DFT results

Formula, System, Method, Remark, Electron barrier (interface that the polarization points away from) [eV], Electron barrier (interface that the polarization points toward) [eV], Hole barrier (interface that the polarization points away from) [eV], Hole barrier (interface that the polarization points toward) [eV]
(001)-oriented ferroelectric KNbO₃ film (P4mm) sandwiched between short-circuited TiN(001) electrodes, "16 cation planes thick, ending in NbO2 below and KO above, rock-salt TiN strained to fit the film, started as one domain, polarized away from the top interface", r2SCAN+rVV10, "the same calculation in HSE06 missed its lab check; the electrode is strained by up to 6.0%; sensitive to the k-mesh; carriers spilled into the film in r2SCAN+rVV10, so barriers and fields reflect a pinned band edge, not the interface", -0.40, -0.31, 2.38, 2.29
a shorted capacitor of polar (Pca21) ZrO2 (001) between Mo(110) electrodes, "8 cation planes thick, bcc Mo strained to fit the film, abrupt single-domain model, polarization counted from cubic fluorite, with 1/2 O added for each outermost cation at its top interface, polarized toward the top interface", LDA on r2SCAN+rVV10 geometries, the same calculation in HSE06 missed its lab check, 1.13, 1.11, 2.67, 2.69